Computed values

Q: What does revTPSS give for tetragonal Si2GeC (P-4m2, no. 115)?
A: The theoretical band gap is 0.0 eV.

Task: estimate the PBE+D3(BJ) result for TaPtAs2Br2 (Pm).
Answer: ΔHf -0.3 eV atom⁻¹

Q: What does DFT-PBEsol give for brookite titanium(IV) oxide (Pbca, no. 61)?
A: The lattice parameter along the a axis is 5.126 Å, the cell parameter along the b axis is 9.174 Å, the c-axis lattice parameter is 5.444 Å, the density ρ is 4.145 g/cm^3, the average nearest-neighbor distance is 1.879 Å and the separation of the closest pair of atoms is 1.860 Å.
In the lab, it shows a = 9.19 Å (oP24, on the paper's own axes) and a density of 4170 kg/m³ (brookite).

Q: What does HSE06@PBE give for the (010) surface plane of orthorhombic InAl2As2Sb (Imm2, no. 44) (thickness t = 8.5 Å)?
A: The ionisation energy is 5.0 eV.

Task: estimate the DFT-r2SCAN result for C-site B in rhombohedral TiTaCN (R3m, no. 160) (on 1 of 7 sublattice sites).
Answer: density of states within about 0.4 eV of the Fermi energy 0.313 states/eV per atom

Q: What does DFT-PBE give for the (110) surface plane of orthorhombic FeNi2Zn (Pmmm, no. 47) (thickness t = 6.1 Å)?
A: The theoretical band gap is 0.0 eV.

Q: What does DFT-PBE give for the (110) surface plane of zinc-blende SnGe (11.0 Å film with H-terminated surfaces)?
A: The CBM depth below vacuum is 4.2 eV.

Task: estimate the MS2 result for orthorhombic Ti2NbVO8 (C222, no. 21).
Answer: largest on-site spin moment 1.736 μB

Q: What does DFT-PBE give for the (010) surface of YScInN3 (Imm2) (9.5 Å film)?
A: The surface formation energy is 0.9 J m⁻².

Task: estimate the DFT-PBEsol result for a neutral Ti-on-Mg antisite (site 1 of 2) in rhombohedral Mg2TiGeO6 (R3, no. 146) (40-atom supercell).
Answer: average outward movement of the atoms coordinating the defect site -0.044 Å and greatest distance moved by any host atom 0.087 Å

Q: What does DFT-PBEsol give for the (11-20) surface plane of 211 MAX phase Zr2AlC (thickness t = 6.6 Å)?
A: The density of states within about 0.2 eV of the Fermi energy is 0.680 states/eV per atom.

Q: What does DFT-PBE give for cubic Sc3AlN4 (Pm-3m, no. 221)?
A: The mean atomic volume is 11 Å3/atom.